Formula, Symmetry, System, Functional, Remark, Result
GaPd4Pt4, I4/mmm, -, MACE-MPA-0 (machine-learned potential), -, elastic constant C44 87.69 GPa; Poisson's ratio (Hill average) 0.374; longitudinal speed of sound in a polycrystal 4.202 km/s; transverse speed of sound in a polycrystal 1.882 km/s; elastic Debye temperature 254.7 K
CdMg3S3Te, R3m, -, DFT-PBEsol, -, shear modulus (Hill average) 15.81 GPa; Young's modulus (Hill average) 43.06 GPa; elastic constant C11 77.84 GPa; elastic constant C12 41.46 GPa; elastic constant C13 36.76 GPa
BrGaI2, P-1, under an applied pressure of 4 GPa, HSE06+D3, -, lattice constant a 6.625 Å; lattice constant b 6.783 Å; lattice constant c 7.385 Å; density 5.349 g/cm³; mean distance to the nearest neighbour 2.404 Å; mean distance from the Ga site to its 4 nearest neighbours 2.495 Å
CdCs2Si, Cmcm, -, DFT-PBEsol, -, lowest optical phonon at the zone centre (negative if imaginary) 33.43 cm⁻¹
MnPd11, Immm, -, DFT-PBEsol, not the ground state, lattice constant a 3.865 Å; lattice constant b 7.745 Å; lattice constant c 11.60 Å; density 11.72 g/cm³; mean distance to the nearest neighbour 2.706 Å; shortest distance from Pd to its first shell of neighbours 2.694 Å
Al4Mo3, I4/mmm, -, SOGGA, -, volume 15.0 Å³/atom
Al5As3PSb, Imm2, "Imm2 site ordering, fraction of unlike pairs = 20%", DFT-HSE06, -, volume 23.6 Å³/atom
Ti2CoSi2, P4/mbm, -, TM, -, volume 13.5 Å³/atom